First-principles data

With PET-OMAD-S (machine-learned potential), we obtain for ScInAlN3 (C2/c) a shear modulus (Hill average) of 121.4 GPa, a Young's modulus (Hill average) of 301.6 GPa, a highest zone-centre vibration of the computed cell of 673.8 cm⁻¹, an energy relative to the Imm2 order of 1.736 meV/atom, a Poisson's ratio (Hill average) of 0.242 and a longitudinal speed of sound in a polycrystal of 7.782 km/s.

Calculations on Cd2SSe (P3m1) with GLLB-SC yield a theoretical smallest direct gap of 1.629 eV.